Simulation summary

compound  space group  functional  result
AuRb2AsS4  P21/m  r2SCAN+rVV10  electron mass (along b) 0.24 m_e; electron mass (at 16° from [101]) 0.81 m_e; electron mass (at 5° from [10−1]) 1.1 m_e
V3O2F6  P-1  r2SCAN+U  electron mass (along b) 0.86 m_e
CH5NTeZn  Pbca  r2SCAN+rVV10  electron mass (along c) 0.32 m_e; electron mass (along a) 0.34 m_e; electron mass (along b) 8.8 m_e
PaMn2YO8  C2  r2SCAN+U  electron mass (at 13° from the normal to the ab plane) 1.0 m_e; electron mass (at 13° from a) 1.9 m_e; electron mass (along b) 4.4 m_e